Q: What does HSE06 hybrid DFT give for Pt on Mg's site in MgO (Fm-3m) (charge 0, spin 1, about Oh symmetry)?
A: The net unpaired spin on all magnesium atoms combined is 0.01 electrons, the net unpaired spin on all oxygen atoms combined is 0.64 electrons and the net unpaired spin on all platinum atoms combined is 1.35 electrons.